Simulation summary

amorphous SiO2 with 4.1 OH per nm², TaCl5 adsorbed on a full inhibitor layer of (dimethylamino)trimethylsilane (bound by SiMe3(NMe2) + H* → SiC3H9* + C2H7N; 2.8 per nm²), less one molecule per cell,, 1.45 nm² cell, gas at 10 Pa | transition-state theory on ωB97M-V//r2SCAN+rVV10 (remark: not checked against measurements; one patch of a glass that a learned potential made; the slab has a lower form; with estimated vibrations) | log10 of the equilibrium fractional coverage by the intact molecule, ignoring reactions (400 °C): -6.3